Q: What does CCSD(T)//ωB97X-D3(BJ) give for the protonolysis reaction RuClF₄(g) + HCl(g) → RuCl₂F₃(g) + HF(g) (remark: the same calculation in ωB97M-V missed its lab check on transition metals' reaction enthalpies)?
A: The 298 K reaction enthalpy is -35.5 kJ mol⁻¹.

Q: What does ωB97M-V//ωB97X-D3(BJ) give for the protolytic ligand substitution of ReF₆(g) with CH₃CH(CH₃)OH(g) that produces Re(CH₃CH(CH₃)O)F₅(g) and releases HF(g) (remark: this method missed its lab check on transition metals' reaction enthalpies; strong spin-orbit coupling is left out)?
A: The 298 K reaction enthalpy is -56.0 kJ mol⁻¹, the reaction Gibbs energy ΔrG at 100 °C and 1 bar is -46.8 kJ mol⁻¹, the reaction Gibbs energy ΔrG at 200 °C and 1 bar is -43.8 kJ mol⁻¹, the reaction Gibbs energy ΔrG at 300 °C and 1 bar is -40.8 kJ mol⁻¹ and the reaction Gibbs energy ΔrG at 400 °C and 1 bar is -37.8 kJ mol⁻¹.

Q: What does PW6B95-D3(BJ)//ωB97X-D3(BJ) give for the vapor-phase conversion of RhCl₃ into Rh(C₂H₅)Cl₃I via CH₃CH₂I oxidative addition (remark: the same calculation in ωB97M-V missed its lab check on transition metals' reaction enthalpies; a ground state's spin is unsure; a species has a lower, rearranged form)?
A: The 298 K reaction enthalpy is -52.5 kJ mol⁻¹.

Q: What does PW6B95-D3(BJ)//ωB97X-D3(BJ) give for the oxidative addition of CH₃CH₂I to Ir(acac)(cod) in the gas phase, giving Ir(C₂H₅)(acac)(cod)I (acac: acetylacetonate, cod: 1,5-cyclooctadiene) (remark: the same calculation in ωB97M-V missed its lab check on transition metals' reaction enthalpies)?
A: The 298 K reaction enthalpy is -46.7 kJ mol⁻¹.